Formula  Symmetry  System  Theory  Remark  Result
KSe3Cl  R3m, no. 160  -  GGA-PBEsol  doubtful  mean electronic relative permittivity 5.472; long-wavelength refractive index (mean over directions) 2.339
SmV3Ni2  P6/mmm, no. 191  -  GGA-PBE  -  volume 16 Å³ per atom
Zr3Mn3Bi2  R32, no. 155  non-spin-polarized  GGA-PBE  -  density of states within about 0.4 eV of the Fermi level 1.170 states/eV per atom; energy relative to the ferromagnetic start 284.5 meV per Mn atom
BaSrZr2O6  P4/mmm  at 4.5 GPa  GGA-PBEsol  doubtful  hole mass (harmonic mean over directions) 1.192 m_e
ordered InTe0.5S0.5  Ama2, no. 40  -  DFT-LDA  -  formation energy -0.3 eV per atom
ordered Sn0.5Ge0.5O2  Pnc2, no. 30  -  DFT-LDA  -  formation energy -2.0 eV per atom
AlIn2GaO6  R3, no. 146  -  GGA-PBE  -  electron effective mass 0.21 electron masses
TiSeTe  -  two-dimensional (2D) nanosheet  rSCAN  doubtful  work function 5.2 eV
Cs2CuAlCl6  Fm-3m, no. 225  same cell size and shape as Cs2CuAlBr6  GGA-PBE  doubtful  hole mass (harmonic mean over directions) 3.375 m_e
In2GaSb3  I-4m2  -  r²SCAN  without LO-TO splitting  highest zone-center phonon 204 cm⁻¹
antiperovskite Cr3GaN  Pm-3m, no. 221  ε_biax = -1.2% in the (001) plane  GGA-PBEsol  -  volume 11 Å³ per atom
MgCd3Zn2Te6  P3m1, no. 156  -  GGA-PBEsol  -  volume 32 Å³ per atom